Task: estimate the HSE06 result for C substituting for O (CO) in α-Al2O3 (net magnetization 0 μB (q = +6), 1 μB (q = +5), metastable geometry for q = +6) (remark: it has rearranged away from the named sites; one charge is never the lowest (negative U); the same atoms are lower as another defect; an unsure charge correction; such values missed their lab check).
Answer: relaxation energy (charge +6, from the geometry of charge +5) 2.38 eV, Huang Rhys factor (charge +6, from the geometry of charge +5) 34, effective phonon energy (charge +6, along the +6/+5 configuration coordinate) 66 meV, relaxation energy (charge +5, from the geometry of charge +6) 2.49 eV, Huang Rhys factor (charge +5, from the geometry of charge +6) 32 and effective phonon energy (charge +5, along the +6/+5 configuration coordinate) 75 meV

Q: What does G0W0@ωB97X-D3(BJ)//ωB97X-D3(BJ) give for gaseous Co(NH2)(iPr-amd) (name: amido(N,N'-diisopropylacetamidinato)cobalt) (remark: not checked against measurements)?
A: The binding energy of occupied level 1 (counted from the highest, with levels of like energy grouped) is 7.6 eV, the binding energy of occupied level 2 (counted from the highest, with levels of like energy grouped) is 8.3 eV, the binding energy of occupied level 3 (counted from the highest, with levels of like energy grouped) is 8.4 eV, the binding energy of occupied level 4 (counted from the highest, with levels of like energy grouped) is 8.5 eV, the binding energy of occupied level 5 (counted from the highest, with levels of like energy grouped) is 8.7 eV and the binding energy of occupied level 6 (counted from the highest, with levels of like energy grouped) is 9.1 eV.

Task: estimate the r2SCAN+rVV10 result for the band of the Si-O stretch of OH bonded to Mo and Si (one mode per cell) at the reacting site after the step O-MoOCl3* + H → O-MoOCl2* + HCl (earlier: MoOCl4 binds at O-H and loses Cl as HCl) on α-cristobalite SiO2(101) with 4.9 single silanols per nm² (1.6 nm² cell) (remark: not checked against measurements; the product may have lower forms; less sure, as it couples to atoms that were held).
Answer: infrared intensity (per cell, field normal to the surface) 25 km/mol

Task: estimate the RPBE//r2SCAN+rVV10 result for the etch reaction 1/2 Y2O3(s) + 3 HCl(g) + 2 CH3CN(g) → YCl3(CH3CN)2(g) + 1.5 H2O(g) of bulk Y2O3 (space group Ia-3) (remark: only r2SCAN+rVV10 has a lab check's verdict).
Answer: overall reaction energy per atom removed -1.49 eV

Task: estimate the RPBE on r2SCAN geometries result for Pt interstitial in a-Ru50Zr50 (optimized from starting points in the largest free-volume pockets, avg. over sites) (remark: the same calculation in r2SCAN missed its lab check; a learned potential made the glass; single hops understate the barrier to diffusion).
Answer: barrier of the easiest single hop 1.13 eV

Task: estimate the r2SCAN+rVV10//rev-vdW-DF2 result for the reaction AlH(CH3)2* → Al(CH3)2* + H* on Al-terminated θ-CuAl2(001) precovered with 2.2 Me-amd per nm² (1.83 nm² cell, Me-amd: N,N'-dimethylacetamidinate) (remark: the same calculation in rev-vdW-DF2 missed its lab check on clean surfaces' barriers; the layer has a lower arrangement that the search missed; the clean surface's cell may differ in width).
Answer: energy of the transition state less that on the clean surface, both relative to the gas -0.42 eV

Task: estimate the r2SCAN on HSE06 geometries result for the La-Ta pair (LaZr–TaZr) in m-ZrO2 (charge +1, spin 1/2, about C1 symmetry, nucleus: Zr with 7 O at 2.03 to 2.27 Å, 2.27 Å from the atom with the most spin) (remark: hardly checked against measurements for such a metal; a lower, rearranged state exists; the isotropic part is numerically unsure by about 3 MHz; the isotropic part lacks core polarization; in a test radical the isotropic part was over 25% off the all-electron value).
Answer: isotropic ⁹¹Zr hyperfine coupling a 4.93 MHz

Task: estimate the r²SCAN result for an In atom (bonded to 6 O; 3.54 Å from the defect) at interstitial H (charge -1; as H on metal; nearest metals Zn at 1.6 Å, Ga at 1.7 Å, Ga at 3.5 Å, In at 3.5 Å and In at 3.6 Å) in non-crystalline In–Ga–Zn oxide with [In]:[Ga]:[Zn] = 1:1:2 (remark: not checked against measurements; a learned potential made the glass; usually not the lowest form at this charge; without the cell's charged background, about 0.2 eV higher per unit of positive charge; with the core hole its sign may differ).
Answer: initial-state In 1s binding-energy shift (relative to its element's mean in the defect-free film) -0.09 eV and initial-state In 1s binding-energy shift (relative to the same atom without the defect) -0.56 eV

Task: estimate the r²SCAN result for an In atom (neighbours O at 2.08, 2.12, 2.25 and 2.27 Å; H at 1.75 Å; nearest metal Ga at 3.28 Å; 1.75 Å from the defect) at an O vacancy with one H 2.9 Å away (charge -1; as H on metal; the missing O was bonded to 1 In and 2 Ga; the metals nearest to the vacant site are Ga at 1.4 Å, Ga at 1.6 Å, In at 2.2 Å, Ga at 2.8 Å and Ga at 3.5 Å) in non-crystalline In–Ga–Zn oxide with [In]:[Ga]:[Zn] = 2:3:1 (remark: such values missed their lab check, which had only other elements; a learned potential made the glass; metals trap two of the electrons, and in HSE06 such forms are almost never as stable as charge +1).
Answer: quadrupole coupling C_Q of ¹¹⁵In -364 MHz and field-gradient asymmetry η 0.09

Q: What does HSE06+rVV10 on r2SCAN+rVV10 geometries give for one Sr atom on free-standing monolayer h-BN with a 21.8° tilt boundary of pentagons and heptagons, with N-N bonds (where it lands from above, in a periodic sheet of 96 atoms) (remark: the cell has a second, opposite boundary)?
A: The highest filled level relative to the vacuum (on the atom's side) is -4.65 eV and the lowest empty level relative to the vacuum (on the atom's side) is -1.99 eV.

Q: What does HSE06 give for interstitial H near the Si(111)/Si3N4 interface (2.4 Å from interface 2 into the Si, q = +1: bonded to 1 Si, q = -1: bonded to 1 Si) (remark: one site in one model)?
A: The net spin moment (charge state 0) is 1 μB, the length of the H atom's shortest bond, to Si (charge state 0) is 1.649 Å, the intrinsic atomic orbital (IAO) charge of the H atom (charge state 0) is -0.09 e and the largest Hirshfeld spin of one atom, on Si (charge state 0) is 0.29 μB.

Q: What does r²SCAN give for the N-N pair (NO–NO) in monoclinic HfO2 (first O site 3-coordinate by Hf, mean 2.08 Å, second O site 3-coordinate by Hf, mean 2.08 Å, spin-only moments 2 μB (charge +2) and 1 μB (charge +1)) (remark: the spin is unsure; such energies were too low in their lab check)?
A: The vertical emission energy if radiative (electron capture at charge +2) is 1.64 eV and the vertical photoionization energy (electron release from charge +1) is 3.97 eV.

Q: What does r2SCAN ΔSCF on r2SCAN+rVV10 geometries give for a surface Al atom (bonded to 3 N, and to Cl of the adsorbate; 1.7 Å below the adsorbate-free surface's top heavy atom) beside intact adsorbed HCl on AlN(0001) with 0.75 F per top-layer Al atom (adsorbed at an areal density of 1.00/nm²) (remark: its lab check passed, but had no case like this; the slab has an unscreened polarization field; the slab's own field lowers the top's lines by roughly 0.55 eV against the substrate's; at best metastable, as a reacted form is lower; a bond of the surface opens)?
A: The core-level Al 2p3/2 binding-energy shift (relative to the substrate's own line) is 0.44 eV and the initial-state part of the Al 2p3/2 shift (relative to the substrate's own line) is 0.29 eV.

Task: estimate the r²SCAN result for C in place of O with additional H near the interface of amorphous SiO2 atop amorphous InGaZnO4 in model 2 (depth in a-InGaZnO4 = 3.7 Å, relative to interface 1) (remark: one site in one model; one charge is only metastable; the glass itself may hold the carrier; the passivant doesn't stay bonded at the defect; includes a wider rearrangement of the stack; an unsure charge correction; its depth differs with its charge; the same calculation in HSE06 missed its lab check).
Answer: transition level above valence band of amorphous InGaZnO4 (+7/+5) 1.96 eV, transition level above valence band of amorphous InGaZnO4 (+7/-1) 1.67 eV and transition level above valence band of amorphous InGaZnO4 (+5/+3) 1.78 eV

Task: estimate the ωB97X-D3(BJ) (ωB97X-V for some structures) result for the gas-phase reaction Ru(cymene) + Si(OH)3(Si(OH)3) → Ru(Si(OH)3)2(cymene) (second reactant: a molecular model of an oxygen vacancy, which is an Si-Si bond; surface modeled: silica; cymene: p-cymene) (remark: the new group bends back onto the metal, which a surface may not allow).
Answer: reaction entropy at 298 K and 1 bar -244.2 J/(mol K) and zero-point contribution to the reaction enthalpy 17.1 kJ/mol

Q: What does rev-vdW-DF2 give for CH3(ads) on (Al,Sc)-terminated Al3Sc(111) with N(CH3)2(ads) already present at 4.3 nm⁻² (slab cell with a surface area of 1.16 nm²) (remark: this method missed its lab check on clean surfaces)?
A: The adsorption energy (negative if bound) is -1.82 eV and the change in adsorption energy from the clean surface (positive if weaker) is 0.35 eV.

Task: estimate the r²SCAN result for a Ga atom (with a share of the trapped electrons; neighbours O at 1.90, 1.90, 2.08 and 2.12 Å; nearest metal Zn at 2.85 Å; 1.8 Å from the defect) at an O vacancy (charge 0; the missing O was bonded to 1 Ga and 3 Zn; nearest metals Zn at 1.6 Å, Zn at 1.7 Å, Ga at 1.8 Å, Zn at 2.3 Å and Zn at 3.5 Å) in amorphous GaZnO_x (Ga/Zn = 1/2) (remark: such values missed their lab check; a learned potential made the glass; the sign means little, as η is near 1).
Answer: quadrupole coupling C_Q of ⁷¹Ga 7.5 MHz and field-gradient asymmetry η 0.93

Q: What does r²SCAN give for interstitial O (O_i) in A-type La2O3 (net magnetization 0 μB (q = 0), 1 μB (q = -1), metastable geometry for q = -1) (remark: one charge is never the lowest (negative U); depends on the cell's size; such values missed their lab check)?
A: The relaxation energy (charge 0, from the geometry of charge -1) is 0.87 eV, the Huang Rhys factor (charge 0, from the geometry of charge -1) is 25, the effective phonon energy (charge 0, along the 0/-1 configuration coordinate) is 29 meV and the effective phonon energy (charge -1, along the 0/-1 configuration coordinate) is 25 meV.

Task: estimate the r2SCAN+rVV10 result for the removal of one surface atom as CCl4(g) on Cl adsorbed on clean diamond C(100)-2×1 with unbuckled dimers, 4.0 atoms/nm² (1.01 nm² slab cell) (remark: not checked against measurements; an upper bound; its electronic state is in doubt; r2SCAN+rVV10's magnetism here may be an artefact).
Answer: removal energy (at the easiest site found, with any ligands taken from the surface) 10.23 eV

Q: What does r2SCAN on HSE06 geometries give for the F-Ti pair (FO–TiMg) in MgO (charge +1, spin 1, about C4v symmetry, nucleus: Ti with 5 O at 2.13 to 2.16 Å and 1 F at 2.24 Å, part of the defect and with the most spin) (remark: transition-metal guests' couplings missed their lab check; much of the isotropic part may be the PAW potential's error; the orbital term is left out, and may be large; in a test radical the isotropic part was over 25% off the all-electron value)?
A: The isotropic ⁴⁷Ti hyperfine coupling a is 25.1 MHz.

Q: What does transition-state theory with Eckart tunneling on PBE0-D3(BJ)//ωB97X-D3(BJ) give for the gas-phase abstraction Cu(P(CH3)3)(acac) + CH3 → Cu(CH3C(O)CHC(CH2)O)(P(CH3)3) + CH4 (acac: acetylacetonate) (remark: not checked against measurements)?
A: The log10 of the rate constant in cm³ molecule⁻¹ s⁻¹ (100 °C, high-pressure limit) is -16.1, the log10 of the rate constant in cm³ molecule⁻¹ s⁻¹ (200 °C, high-pressure limit) is -15.5, the log10 of the rate constant in cm³ molecule⁻¹ s⁻¹ (300 °C, high-pressure limit) is -15.1 and the log10 of the rate constant in cm³ molecule⁻¹ s⁻¹ (400 °C, high-pressure limit) is -14.8.

Q: What does r²SCAN give for Ta on Hf's site in HfZrO4 (space group Pc) (net spin 0 μB at charge +1 and 1 μB at charge 0) (remark: the host also self-traps holes; such energies were too low in their lab check)?
A: The vertical emission energy if radiative (hole capture at charge 0) is 3.13 eV.

Q: What does r2SCAN with semicore states give for an O atom (bonded to 3 In at 2.08 to 2.17 Å) in non-crystalline In–Ga–Zn oxide with [In]:[Ga]:[Zn] = 5:1:3 (pristine structure from quench run 6) (remark: such values missed their lab check; a learned potential made the glass)?
A: The quadrupole coupling C_Q of ¹⁷O is 4.93 MHz.

Q: What does r2SCAN+rVV10 give for the band of the symmetric Ru-N stretch of N bonded to C and three Ru (mixed with the motion of the slab's own bonds; one mode per cell) at the reacting site after the step NMe2* → NMe* + CH3* (earlier: NMe2 is adsorbed alone) on bare Ru(0001) (1.0 nm² cell) (remark: the product may have lower forms)?
A: The mean length of the stretching bonds is 2.011 Å, the Cartesian force constant between the bond's two atoms (along the bond) is 9.7 eV/Å² and the share of the named motion in the band is 53 %.

Task: estimate the r²SCAN result for an O atom (bonded to 1 In, 1 Ga and 1 Zn; 3.94 Å from the defect) at an O vacancy (charge +2; the missing O was bonded to 4 Zn; nearest metals Zn at 2.3 Å, Zn at 2.4 Å, Zn at 2.4 Å, Zn at 3.3 Å and Zn at 3.4 Å) in amorphous InGaZnO4 (remark: such values missed their lab check; a learned potential made the glass).
Answer: quadrupole coupling C_Q of ¹⁷O 4.73 MHz and field-gradient asymmetry η 0.59

Q: What does PBEsol with a finer k-mesh on r2SCAN+rVV10 geometries give for a ferroelectric Pca2_1 Hf0.5Zr0.5O2(001) film sandwiched between Zr-terminated ZrB2(0001) electrodes under short-circuit conditions (8-cation-layer film, cation-ordered, ZrB2 electrodes (AlB2 structure) strained to the film's lattice, monodomain, sharp interfaces, polarization referenced to the cubic fluorite phase) (remark: the same calculation in HSE06 missed its lab check; the film became distorted at an interface)?
A: The electron barrier (interface that the polarization points away from) is 0.88 eV and the electron barrier (interface that the polarization points toward) is 0.25 eV.

Task: estimate the HSE06 (relaxed in HSE06) result for interstitial oxygen in amorphous indium gallium zinc oxide (In:Ga:Zn = 3:1:1) (site hosting a peroxo group at defect charge 0, one O neighboring Zn at 1.99 Å and In at 2.18 Å, its partner three In at 2.15, 2.24 and 2.64 Å, Fermi level at the bottom of the conduction band, with respect to 1/2 O2) (remark: a learned potential made the glass; not checked against measurements, and a related check on crystals missed; one site in one model).
Answer: formation energy (charge 0) 0.63 eV and formation energy (charge -1) 0.64 eV

Task: estimate the rev-vdW-DF2 result for the reaction Ir(cod)(Cp)* + O* → Ir(Cp)* + cyclo[CH(O)CH2CH2CHCHCH2CH2CH]* on Ir(211) (cod: 1,5-cyclooctadiene) (remark: the saddle is only one stage's, and another may be higher; the barrier may be far too high, as the path may not begin at the reactant's lowest pose; DFT didn't follow the whole path).
Answer: Ir-C distance in the transition state (breaking bond) 2.16 Å, C-O distance in the transition state (forming bond) 2.16 Å, magnitude of the transition state's imaginary frequency (rigid slab) 231 cm-1, net Bader charge on the adsorbate in the transition state -0.47 e and zero-point correction to the forward barrier -0.14 eV

Task: estimate the HSE06 result for Re substituting for Li (ReLi) in rhombohedral LiNbO3 (space group R3c) (remark: spin-orbit coupling matters here, and is left out; less sure for a partly filled d or f shell; the host's gap is unsure).
Answer: transition level above valence band (+3/+2) 3.76 eV, transition level below conduction band (+3/+2) 1.37 eV, transition level above valence band (+2/0) 3.98 eV and transition level below conduction band (+2/0) 1.15 eV

Q: What does one-shot HSE06 on r2SCAN+rVV10 orbitals and geometries give for a freestanding ZrO2 membrane with (001) faces and 6 cation layers, derived from the polar oIII polymorph (Pca2_1) (polar along c, 1×2 in-plane supercell, 2 ion pairs adsorbed (OH⁻ on the positive side, H⁺ on the negative side), 1 substitutional beryllium on zirconium sites and 1 oxygen vacancy per 53 Å² supercell, dopants in the cation plane nearest the negative polar surface) (remark: not checked against measurements)?
A: The solution energy (taking up wurtzite BeO and giving off monoclinic ZrO2) is -0.065 eV per Be.

Task: estimate the ωB97M-V/C-PCM//B3LYP-D4 result for water attack on cluster-modeled AlAs (Al(OH)2(H2O)-AsH2) with Al-As bond rupture in aqueous solution (+3 explicit H2O, pure H2O, hydrolysis) (remark: this method missed its lab check; in ωB97M-V/SMD it lies below a neighboring minimum, so is no barrier from that side; includes the metal's uptake of water; the metal may hold too few waters).
Answer: Gibbs energy of the second transition state relative to the separated reactants (H transfer, 25 °C) 1.4 kJ/mol

Q: What does PBEsol on r2SCAN geometries give for the recoil ejection of Si from the surface of 4H-SiC(000-1) with one H on each top C atom (primary knock-on atom Si, 1.70 Å deeper than the outermost atom, 4 Si–C bonds to the slab, directed along the normal toward vacuum, 0.98 nm² cell, 0 K) (remark: not checked against measurements)?
A: The frozen-atom removal energy (to take neutral Si far away with every atom frozen) is 13.98 eV.